{"compound": "BaYNO", "space_group": "Pca21, orthorhombic", "method": "HSE", "calculated E_gap [eV]": 2.87}
{"compound": "mercury tin selenide HgSnSe", "space_group": "P3m1, trigonal", "system": "(11-20) facet, 8.3 Å film", "method": "HSE", "calculated E_gap [eV]": 1.69}
{"compound": "RuOs3Te4Se4", "space_group": "C2/m, monoclinic", "method": "MN15-L", "remark": "doubtful: the gap is so narrow that the bands may be crossed or inverted", "calculated E_gap [eV]": 0.08}
{"compound": "Rb2LiIrH6", "space_group": "P-3m1", "method": "HSE", "calculated E_gap [eV]": 4.70}
{"compound": "ZnGaAsS", "space_group": "R3m", "system": "(11-20) surface, 9.8 Å film", "method": "HSE", "calculated E_gap [eV]": 2.36}
{"compound": "Pt-Ni compound Pt4Ni5", "system": "(100)-oriented film, about 8 Å thick ({110} on the underlying cubic axes), with Co for the outermost Ni", "method": "GGA-PBEsol", "calculated E_gap [eV]": 0.00}
{"compound": "Ru-Ni-Cu compound RuNiCu2", "space_group": "R3m, rhombohedral", "system": "(11-20) facet, 5.1 Å film", "method": "HSE", "calculated E_gap [eV]": 0.00}
{"compound": "In3SeF7", "space_group": "P3m1, trigonal", "system": "two-dimensional crystal, 1 layer", "method": "HISS", "calculated E_gap [eV]": 4.94}
{"compound": "MgCd4O5", "space_group": "I4/mmm", "system": "(110) surface, 4.6 Å film", "method": "HISS", "calculated E_gap [eV]": 2.08}
{"compound": "Sr-Mg-Zn compound Sr2MgZn", "space_group": "P4/mmm, tetragonal", "method": "r²SCAN", "calculated E_gap [eV]": 0.00}
{"compound": "Ba-La-Au-Sn compound BaLaAu2Sn2", "space_group": "P-3m1, trigonal", "method": "r²SCAN", "calculated E_gap [eV]": 0.00}
{"compound": "(11-20)-oriented Sc4GaC2Sb surface", "space_group": "P-6m2, hexagonal", "system": "5.0 Å film", "method": "HSE", "calculated E_gap [eV]": 0.00}
{"compound": "(100)-oriented Co3NiSiGe surface", "space_group": "Pmn21, orthorhombic", "system": "7.4 Å film", "method": "HSE", "calculated E_gap [eV]": 0.00}
{"compound": "CdPbO3", "space_group": "R-3", "system": "(10-11) surface, 9.3 Å film", "method": "mBEEF", "calculated E_gap [eV]": 0.67}
{"compound": "(001)-oriented CoPSe surface", "space_group": "P213, cubic", "system": "13.8 Å film", "method": "HSE", "calculated E_gap [eV]": 1.16}
{"compound": "NaLiCa2Tl2Sn2", "space_group": "P-4m2, tetragonal", "method": "optB88-vdW", "remark": "doubtful: the gap is so narrow that the bands may be crossed or inverted", "calculated E_gap [eV]": 0.14}
{"compound": "(010)-oriented GaAl2P2Sb surface", "space_group": "Cm, monoclinic", "system": "4.0 Å film", "method": "HSE", "calculated E_gap [eV]": 2.55}
{"compound": "cesium lead arsenide CsPbAs", "space_group": "R3m, rhombohedral", "method": "r²SCAN", "calculated E_gap [eV]": 0.65}
{"compound": "SrAgZn", "space_group": "P-62m", "method": "HSE12s", "calculated E_gap [eV]": 0.00}
{"compound": "Ba2La2SiGe3", "space_group": "Cm, monoclinic", "method": "HSE", "calculated E_gap [eV]": 0.00}
{"compound": "Ba3ZnN2O", "space_group": "P4/mmm", "system": "(110) surface, 8.6 Å film", "method": "HISS", "calculated E_gap [eV]": 1.73}
{"compound": "LaIrAl2", "space_group": "Cmcm", "method": "vdW-DF-C09", "calculated E_gap [eV]": 0.00}
{"compound": "Pd-Ni-Sn compound PdNi2Sn4", "space_group": "R-3m, rhombohedral", "system": "(0001) facet, 8.9 Å film", "method": "HISS", "calculated E_gap [eV]": 0.00}
{"compound": "(0001)-oriented alpha-Co surface", "space_group": "P63/mmc, hexagonal", "system": "6.0 Å film", "experiment": "bulk Co (P63/mmc): band gap 0 eV (a metal, no gap)", "method": "GGA-PBEsol", "calculated E_gap [eV]": 0.00}